Calculated properties

When Co6NiTi2Si2 [P3m1] is calculated with SevenNet-l3i5 (machine-learned potential), the lowest optical phonon at the zone centre (negative if imaginary) is 66.06 cm⁻¹.
When Mn₅CoNi [R3m] (+1% biaxial strain in the (0001) plane) is calculated with MEAM (force field), the volume is 12.2 Å³ per atom.
When Al₈N₂AsP₃Sb₂ [C2] (on the lattice of Ga8N2AsP3Sb2) is calculated with LMBJ, the computed smallest direct gap is 1.592 eV.
We ran HSE06 on YAgSe₂ [R3̄m] (on the lattice of ScAgSe2) and found that its computed smallest direct gap is 2.751 eV.
When Mg₂LaRh [Cmcm] is calculated with r2SCAN (remark: doubtful: it relaxed to a cell whose proportions differ from the given one's by over 8%), the density of states within about 0.2 eV of the Fermi level is 0.681 states/eV per atom.
We ran PET-OMAD-S+D3(BJ) (machine-learned potential) on LiAlC₄N₄ [P4̄3m] (remark: without LO-TO splitting) and found that its highest zone-center phonon frequency is 2256 cm⁻¹.
We ran HSE06 on Sc3VC2P2 [P-3m1] and found that its computed band gap is 0.00 eV.
When Pt₃Cu₄ [R3m] is calculated with optPBE-vdW (remark: doubtful: it includes the strain energy of another functional's geometry), the formation energy is -0.07 eV per atom.
We ran HSE06 on InGa₅B₂P₈ [R3m] and found that its computed band gap is 0.81 eV.
When V₂Pt₃ [Cmcm] is calculated with PBEsol (remark: without LO-TO splitting), the highest zone-center phonon frequency is 266 cm⁻¹.
When Au₂MoO₄ [Fd3̄m] is calculated with PBEsol, the lowest optical phonon at the zone centre (negative if imaginary) is -224.2 cm⁻¹.
When anti-K2NiF4-type Ca₄As₂O (+0.75% biaxial strain in the (100) plane) is calculated with vdW-DF-cx, the hole mass (harmonic mean over directions) is 0.319 m_e.
When KInBr₃ [R3] is calculated with PBEsol, the hole mass (harmonic mean over directions) is 0.939 m_e, the shear modulus (Hill average) is 5.39 GPa, the Young's modulus (Hill average) is 14.61 GPa, the elastic constant C11 is 26.76 GPa and the elastic constant C12 is 16.32 GPa.
When WTa₅Ti₂ [P4̄m2] is calculated with EAM (force field), the elastic constant C44 is 38.08 GPa, the Poisson's ratio (Hill average) is 0.338, the longitudinal speed of sound in a polycrystal is 4.246 km/s, the transverse speed of sound in a polycrystal is 2.103 km/s and the elastic Debye temperature is 268.1 K.
When Cu₂InGa₄ [C2/m] (+1.5% biaxial strain in the (100) plane) is calculated with r2SCAN, the density of states within about 0.2 eV of the Fermi level is 0.314 states/eV per atom and the mean in-plane stress, positive in tension is 1.723 GPa.
When Hf3SnC4 [Pm] is calculated with LAK (remark: doubtful: it includes the strain energy of another functional's geometry), the formation energy is 0.29 eV per atom.